DFT results

r²SCAN+rVV10 with HSE06 band edges gives H at an interstitial site in MgZnSe2 [#33] (growth conditions giving the lowest defect formation energy) a defect formation energy E^f for a mid-gap Fermi level of 2.06 eV.
DD-RSH-CAM gives Si on Ga's site in chalcopyrite AgGaSe2 [I-42d] a transition level ε(+/0) measured from the VBM of 1.88 eV and a donor ionization energy (+/0) of 0.01 eV.
r²SCAN with HSE06 band edges predicts that a F interstitial in Pr5Si2O8(SeO3)3F [#2] has a ZPL position for electron capture by a center of charge 0 of 4.47 eV, a relaxation energy for electron capture in charge state 0 of 2.97 eV, a peak photon energy emitted if electron capture by the 0 charge state is radiative of 1.50 eV and a photoluminescence linewidth at 300 K for recombination of a conduction-band electron with the defect in charge state 0 of 0.99 eV.
DFT-r2SCAN gives the (010) Sc5SbSe5 surface [#12] (Sc5SbSe5-terminated, with Sc5SbSe5 beneath) an isotropic surface stress f (tensile positive) of 1.2 N/m.
DFT-HSE06 gives a substitutionally disordered alloy of Cu0.75Ag2.25PS4 [#31] a calculated band gap of 2.27 eV.
r²SCAN+rVV10 gives a substitutionally disordered alloy of ZnSnAs1.5Sb0.5 [#122] a cell volume per atom of 26.4 Å³/atom.
RPA+ on HSE06's orbitals gives C migration by the vacancy mechanism in BN (hexagonal, on N's site, paired with a vacancy of N, charge 0) (remark: this method missed its lab check) a 3D migration barrier of 6.05 eV.
r²SCAN with HSE06 band edges predicts that H at an interstitial site in Cu2GeS3 [#44] (remark: further charges may be stable) has a transition level ε(+/-) measured from the VBM of 0.60 eV and a transition level ε(+/-) measured down from the CBM of 0.04 eV.